formula	space group	system	functional	remark	result
orthorhombic Sb2Se3	Pnma	interstitial P	HSE06	this charge state isn't settled	d$_{min}$(P–Se), q = +3 2.21 angstrom; d$_{min}$(P–Se), q = +1 2.25 angstrom; d$_{min}$(P–Se), q = -1 2.19 angstrom; d$_{min}$(P–Se), q = -3 2.30 angstrom
MgZn3Se4	P-43m	P on Se's site, an ordered alloy	r²SCAN	-	d$_{min}$(P–Se), q = +2 2.30 angstrom; displacement of P from the lattice site in charge state +2 1.11 angstrom; d$_{min}$(P–Zn), q = +1 2.33 angstrom; displacement of P from the lattice site in charge state +1 0.87 angstrom; d$_{min}$(P–Zn), q = 0 2.33 angstrom; displacement of P from the lattice site in charge state 0 0.14 angstrom